Simulation summary

## orthorhombic CuPt3O4 in Cmmm, (101) slab
r2SCAN+rVV10 results
vacuum work function: 5.82 eV

## indium monotelluride-II, (210) slab
r2SCAN+rVV10 results
vacuum work function: 4.44 eV

## rhombohedral FeRu3Si4 in R-3m, (01-18) slab, spin-paired calculation
DFT (r2SCAN) results
vacuum work function: 4.93 eV

## trigonal copper ditelluride in P-3m1, (10-10) slab
r2SCAN+rVV10 results
vacuum work function: 4.56 eV